Calculations on a substitutional Li impurity at the Zn site (LiZn) in petedunnite (CaZnSi$_{2}$O$_{6}$) with r2SCAN with HSE06 band edges (remark: further charges may be stable) yield a unpaired electrons (charge 0) of 1 and a unpaired electrons (charge -1) of 0.00.

Calculations on a vacancy on the Al sublattice (VAl) in tetragonal BaGaAlTe$_{4}$ in P4/nbm with r2SCAN+rVV10 with HSE06 band edges (remark: further charges may be stable) yield a unpaired electrons (charge +2) of 1, a unpaired electrons (charge +1) of 0.00, a unpaired electrons (charge -1) of 0.00 and a unpaired electrons (charge -2) of 1.

Calculations on Ga vacancy in SrLaGa3O7 in Cmm2 (site 4e at 0 0.36 0.54) with r2SCAN with HSE06 band edges yield a unpaired electrons (charge +3) of 0.00, a unpaired electrons (charge +2) of 1, a unpaired electrons (charge +1) of 0.00, a unpaired electrons (charge 0) of 1, a unpaired electrons (charge -1) of 0.00 and a unpaired electrons (charge -2) of 1.

Calculations on a substitutional Nb impurity at the Hf site (NbHf) in trigonal Hf$_{2}$(CN$_{2}$)N$_{2}$ in P$\bar{3}$m1 with r2SCAN with HSE06 band edges yield a unpaired electrons (charge +1) of 0.00, a unpaired electrons (charge 0) of 1, a unpaired electrons (charge -1) of 2 and a unpaired electrons (charge -3) of 0.00.

With r2SCAN+rVV10 with HSE06 band edges, we obtain for the K self-interstitial (K$_{\mathrm{i}}$) in triclinic K$_{2}$GeSe$_{3}$ in P$\bar{1}$ a unpaired electrons (charge +1) of 0.00 and a unpaired electrons (charge 0) of 1.

Calculations on a vacancy on the H sublattice (VH) in monoclinic C$_{8}$H$_{7}$KO$_{2}$S in P2$_{1}$/c (site 4e at 0.34 0.21 0.29) with r2SCAN+rVV10 with HSE06 band edges yield a unpaired electrons (charge +1) of 0.00, a unpaired electrons (charge 0) of 1 and a unpaired electrons (charge -1) of 0.00.

With r2SCAN with HSE06 band edges, we obtain for a vacancy on the F sublattice (VF) in rhombohedral BaTiF$_{6}$ in R$\bar{3}$m a unpaired electrons (charge +1) of 0.00 and a unpaired electrons (charge 0) of 1.

Calculations on the N self-interstitial (N$_{\mathrm{i}}$) in orthorhombic Ba$_{2}$VN$_{3}$ in Cmce with r2SCAN with HSE06 band edges (remark: further charges may be stable) yield a unpaired electrons (charge +3) of 0.00, a unpaired electrons (charge +2) of 1, a unpaired electrons (charge +1) of 2, a unpaired electrons (charge 0) of 1 and a unpaired electrons (charge -1) of 0.00.

Calculations on a vacancy on the Se sublattice (VSe) in cubic ZnBe$_{3}$Se$_{4}$ in P$\bar{4}$3m with r2SCAN with HSE06 band edges (remark: further charges may be stable) yield a unpaired electrons (charge +2) of 0.00, a unpaired electrons (charge 0) of 0.00, a unpaired electrons (charge -1) of 1 and a unpaired electrons (charge -2) of 0.00.

With r2SCAN with HSE06 band edges, we obtain for the O self-interstitial (O$_{\mathrm{i}}$) in α-BiTaO$_{4}$ a unpaired electrons (charge +2) of 0.00, a unpaired electrons (charge +1) of 1, a unpaired electrons (charge 0) of 0.00 and a unpaired electrons (charge -2) of 0.00.

With r2SCAN+rVV10 with HSE06 band edges, we obtain for Se on Sb's site in KSb in P21/c (site 4e at 0.32 0.6 0.29) a unpaired electrons (charge +1) of 0.00, a unpaired electrons (charge 0) of 1 and a unpaired electrons (charge -1) of 0.00.

Calculations on interstitial Mo in Bi2Mo3O12 in P21/c with r2SCAN with HSE06 band edges (remark: further charges may be stable) yield a unpaired electrons (charge +6) of 0.00, a unpaired electrons (charge +5) of 1, a unpaired electrons (charge +3) of 1, a unpaired electrons (charge +2) of 2, a unpaired electrons (charge +1) of 1 and a unpaired electrons (charge 0) of 0.00.

Calculations on a substitutional Al impurity at the Mg site (AlMg) in orthorhombic Mg$_{2}$GaPN$_{4}$ in Pmn2$_{1}$ with r2SCAN with HSE06 band edges yield a unpaired electrons (charge +1) of 0.00 and a unpaired electrons (charge 0) of 1.

Calculations on Co on Cd's site in Cd3TeS2 in Fdd2 (site 16b at 0.02 0.08 0.51) with r2SCAN+rVV10 with HSE06 band edges (remark: further charges may be stable) yield a unpaired electrons (charge 0) of 3.

With r2SCAN with HSE06 band edges, we obtain for a substitutional Li impurity at the Zn site (LiZn) in orthorhombic ZnInAlO$_{4}$ in Cmcm (remark: further charges may be stable) a unpaired electrons (charge 0) of 1 and a unpaired electrons (charge -1) of 0.00.

Calculations on a Zn antisite on the N site (ZnN) in orthorhombic Zn$_{2}$TaN$_{3}$ in Cmc2$_{1}$ (site 4a at 0 0.35 0.86) with r2SCAN with HSE06 band edges (remark: further charges may be stable) yield a unpaired electrons (charge +3) of 0.00, a unpaired electrons (charge +2) of 1, a unpaired electrons (charge +1) of 0.00, a unpaired electrons (charge 0) of 1, a unpaired electrons (charge -1) of 0.00 and a unpaired electrons (charge -2) of 1.

Calculations on a substitutional N impurity at the O site (NO) in hexagonal BaAl$_{2}$O$_{4}$ in P6$_{3}$ (site 6c at 0.18 0.68 0.74) with r2SCAN with HSE06 band edges (remark: further charges may be stable) yield a unpaired electrons (charge +3) of 0.00, a unpaired electrons (charge +2) of 1, a unpaired electrons (charge 0) of 1 and a unpaired electrons (charge -1) of 0.00.

Calculations on a substitutional P impurity at the Si site (PSi) in cubic Ca$_{3}$In$_{2}$Si$_{3}$O$_{12}$ in Ia$\bar{3}$d with r2SCAN with HSE06 band edges (remark: further charges may be stable) yield a unpaired electrons (charge +1) of 0.00 and a unpaired electrons (charge 0) of 1.

With r2SCAN with HSE06 band edges, we obtain for a vacancy on the F sublattice (VF) in hexagonal LaSeF in P6$_{3}$/mmc a unpaired electrons (charge +1) of 0.00 and a unpaired electrons (charge 0) of 1.

Calculations on a substitutional W impurity at the Ta site (WTa) in orthorhombic TlTaS$_{3}$ in Pnma with r2SCAN with HSE06 band edges yield a unpaired electrons (charge +1) of 0.00, a unpaired electrons (charge 0) of 1 and a unpaired electrons (charge -1) of 0.00.

Calculations on the Cd self-interstitial (Cd$_{\mathrm{i}}$) in cubic MgCd$_{7}$Te$_{8}$ in F$\bar{4}$3m with r2SCAN+rVV10 with HSE06 band edges (remark: further charges may be stable) yield a unpaired electrons (charge +2) of 0.00 and a unpaired electrons (charge +1) of 1.

Calculations on a substitutional La impurity at the Ba site (LaBa) in tetragonal BaAgTeF in P4/nmm with r2SCAN+rVV10 with HSE06 band edges (remark: further charges may be stable) yield a unpaired electrons (charge +1) of 0.00 and a unpaired electrons (charge 0) of 1.

Calculations on a vacancy on the Zn sublattice (VZn) in orthorhombic CdZn$_{4}$Te$_{4}$Se in Imm2 (site 4d at 0 0.4 0.03) with r2SCAN+rVV10 with HSE06 band edges (remark: further charges may be stable) yield a unpaired electrons (charge -1) of 1 and a unpaired electrons (charge -2) of 0.00.

Calculations on a substitutional W impurity at the Ta site (WTa) in cubic Ag$_{3}$TaS$_{4}$ in P$\bar{4}$3m with r2SCAN+rVV10 with HSE06 band edges yield a unpaired electrons (charge +1) of 0.00, a unpaired electrons (charge 0) of 1 and a unpaired electrons (charge -1) of 2.

Calculations on a substitutional Mg impurity at the Al site (MgAl) in orthorhombic Ga$_{3}$Al$_{2}$P$_{3}$S$_{3}$ in Pmm2 with r2SCAN with HSE06 band edges (remark: further charges may be stable) yield a unpaired electrons (charge 0) of 1 and a unpaired electrons (charge -1) of 0.00.

With r2SCAN with HSE06 band edges, we obtain for a vacancy on the Hf sublattice (VHf) in triclinic Hf$_{7}$ZrO$_{16}$ in P$\bar{1}$ (site 2i at 0.33 0.09 0.97) a unpaired electrons (charge +2) of 0.00, a unpaired electrons (charge 0) of 0.00, a unpaired electrons (charge -3) of 1 and a unpaired electrons (charge -4) of 0.00.

With r2SCAN with HSE06 band edges, we obtain for interstitial Si in CdSiP2 in I-42d (remark: further charges may be stable) a unpaired electrons (charge +4) of 0.00, a unpaired electrons (charge +3) of 1, a unpaired electrons (charge +2) of 0.00 and a unpaired electrons (charge 0) of 0.00.

With r2SCAN with HSE06 band edges, we obtain for a substitutional In impurity at the Sn site (InSn) in orthorhombic Ag$_{2}$SnGeS$_{4}$ in Pmn2$_{1}$ a unpaired electrons (charge +1) of 0.00, a unpaired electrons (charge 0) of 1 and a unpaired electrons (charge -1) of 0.00.

Calculations on F on O's site in Li2W2O7 in P-1 (site 2i at 0.08 0.71 0.87) with r2SCAN with HSE06 band edges yield a unpaired electrons (charge +1) of 0.00 and a unpaired electrons (charge 0) of 1.

Calculations on N on O's site in Sr6ZrO8 in Fm-3m (site 24e at 0.21 0 0) with r2SCAN with HSE06 band edges (remark: further charges may be stable) yield a unpaired electrons (charge +3) of 0.00, a unpaired electrons (charge +1) of 2, a unpaired electrons (charge 0) of 1 and a unpaired electrons (charge -1) of 0.00.

With r2SCAN with HSE06 band edges, we obtain for a substitutional Cr impurity at the Zn site (CrZn) in monoclinic AgZnGaS$_{3}$ in Cm a unpaired electrons (charge +1) of 3, a unpaired electrons (charge 0) of 4 and a unpaired electrons (charge -1) of 5.

Calculations on O vacancy in Ag2Mo2O7 in P-1 (site 2i at 0.17 0.05 0.67) with r2SCAN with HSE06 band edges (remark: further charges may be stable) yield a unpaired electrons (charge +2) of 0.00 and a unpaired electrons (charge +1) of 1.